* gallium-doped Hf₀.₅Zr₀.₅O₂ in the polar Pca2_1 phase, Ga on 6.25% of cation sites with compensating V_O on 1.56% of O sites, +1% biaxially strained (111) film, disorder represented by a single Hf₁₅Zr₁₅Ga₂O₆₃ SQS, concerted polarization flip along the tetragonal pathway: DFT (r2SCAN) (remark: not checked against measurements; the tetragonal structure is distorted) switching barrier Eb 39.0 meV per formula unit, energy of the switched state referenced to the as-built state, dopants staying on the same sites 33.1 meV per formula unit, switched charge density along c divided by two (Ps) 40.0 μC/cm²
* hydroxylated m-HfO₂(001) surface at a bridging OH coverage of 7.6 nm⁻², band of the O-H stretch of hydrogen-bonded OH bonded to two Hf (the lower in wavenumber of 2 such; one mode per cell) at the reacting site after the step O-H* + SiMe3(NMe2) → O-SiMe3* + HNMe2, computational cell 1.1 nm² in area: DFT-PBEsol (remark: not checked against measurements; the product may have lower forms) IR band intensity per simulation cell (electric field along the surface normal) 5.5 km/mol
* cobalt disilicide [Fm3̄m], unsupported Ø 1.04 nm nanowire with [100] axial orientation, made, wire stoichiometry Co₁₂Si₂₄, 36-atom 1D unit cell, axial current, 300 K, resolved by projection on spheres around the atoms: DFT (r2SCAN) (remark: magnetic here, unlike the bulk, perhaps spuriously) ballistic conductance fraction at undercoordinated sites 74.0 %
* amorphous indium gallium zinc oxide with an atomic ratio of In:Ga:Zn = 1:2:1, Zn atom (bonded to 4 O; 2.42 Å from the defect) at interstitial H (charge +1; as a hydroxyl; nearest metals Zn at 2.4 Å, Zn at 2.5 Å, Zn at 2.7 Å, Ga at 3.1 Å and Ga at 3.1 Å): HSE06 on r2SCAN geometries (remark: such values missed their lab check; a learned potential made the glass) ⁶⁷Zn quadrupolar coupling constant C_Q -25.1 MHz
* Sb-for-Ga substitution in a freestanding monolayer of GaSe: hybrid DFT (HSE06) stable defect charge q (EF = midgap) 0.00 e, largest stable q (signed) 2 e, lower limit of the stable charge-state range -1 e
* ZnInGaO4 [R3m], Cr on In's site, ordered model, neutral, 3 unpaired electrons, 1e20 defects/cm³: HSE06 (partly with r2SCAN force constants) + T-matrix and Boltzmann transport (remark: the same calculation in r2SCAN missed its lab check; leaves out scattering by the defect's spin or reorientation; the real, disordered material conducts heat much less well) in-plane (⊥ c) lattice thermal conductivity at room temperature 26.4 W/m·K, lattice thermal conductivity along the c axis at room temperature 18.9 W/m·K
* gas-phase reaction SiF3(NCO) → SiF3 + NCO: a collision-limit estimate on r2SCAN-D4//PBE0-D3(BJ) (remark: not checked against measurements) upper bound on log10(k∞/s⁻¹) at 200 °C -38.3, upper bound on log10(k∞/s⁻¹) at 300 °C -28.4, upper bound on log10(k∞/s⁻¹) at 400 °C -21.5
* gas-phase reaction Si(nPr)Cl3 → Si(nPr)Cl2 + Cl: ωB97M-V//PBE0-D3(BJ) bond dissociation enthalpy at 298 K 475.5 kJ mol⁻¹, ΔG (298 K, 1 bar) 433 kJ mol⁻¹, ΔG (500 K, 1 bar) 404 kJ mol⁻¹, ΔG (700 K, 1 bar) 375 kJ mol⁻¹
* V-substituted ZrO₂ in the antipolar orthorhombic Pbca structure with 12.5% dopant and 3.12% compensating vacancies, both on the cation sublattice, no applied stress, one SQS realization with cell contents Zr₂₇V₄O₆₄: DFT-PBEsol (remark: not checked against measurements) total energy difference with respect to the polar Pca2_1 polymorph 37.8 meV per formula unit
* clean, 2×1-reconstructed (001) face of germanium, band of the symmetric Si-H stretch of SiH2 bonded to Ge and Si (one mode per cell) at the reacting site after the step Si2H6(g) → Si2H5* + H* (at neighbouring atoms of two dimers in one row (bare Ge and bare Ge)), computational cell 2.6 nm² in area: rev-vdW-DF2 (remark: not checked against measurements; the product may have lower forms) IR band intensity per simulation cell (electric field along the surface normal) 18 km/mol
* substitutional Nb on the Mo site of freestanding single-layer Janus MoSSe (2H phase): hybrid DFT (HSE06) (remark: the spin is unsure; such sites, shapes and spins missed their lab check) M_tot (spin only, q = +1) 2 μB
* 180°-twisted (antiparallel) HfSe₂ bilayer whose stacking slides from AbC AcB to AbC BaC, site order: bottom to top, uppercase = anion: optB86b-vdW (remark: not checked against measurements) lattice const. (fixed to the 1L value) 3.728 Å, shift in the vacuum electrostatic potential step, Δ(V_above − V_below) -158.5 mV, reversible 2D polarisation P⊥ (half the absolute change in perpendicular dipole moment per unit area) 0.702 pC/m, second-order 2D elastic constant C11 of a single sheet 73.1 N/m, second-order 2D elastic constant C12 of a single sheet 13.6 N/m
* clean Mo(110), ordered monolayer of the carboxylic acid C7H6O2 (R-COOH → RCOO* + ½ H2, R = phenyl), molecules packed at 3.58 per nm², 1 to a cell: r2SCAN+rVV10 on rev-vdW-DF2 geometries (remark: not checked against measurements) work function Φ of the uncoated substrate 4.76 eV
* isolated neutral N–Sn atom pair, lowest state found, head-on (180° c.m. scattering), c.m. energies: scalar-relativistic ωB97M-V (remark: not checked against measurements) apsis of the collision at 1000 eV 0.4486 Å, apsis of the collision at 3000 eV 0.2871 Å
* wurtzite GaN with Ca on 8.33% of the cation sites and Zr on 8.33% of the cation sites, (0001) film at +2% biaxial strain, one quasi-random Ga40Ca4Zr4N48 cell: DFT (r2SCAN) (remark: not checked against measurements) ε11^S (static, ⊥ c) 11.33, static dielectric constant along c at fixed strain 13.28
* the reaction Ru(EtCp)* → Ru* + (EtCp)* on Ru(10-11): harmonic transition-state theory on RPBE//rev-vdW-DF2 (remark: an earlier saddle may be higher; only an estimate, as no saddle converged) 200 °C forward rate constant, log10(k/s⁻¹) -1.4, 300 °C forward rate constant, log10(k/s⁻¹) 1.1, 400 °C forward rate constant, log10(k/s⁻¹) 2.8, log10 of the reverse rate constant in s⁻¹ at 300 °C, per site at unit coverages 6.5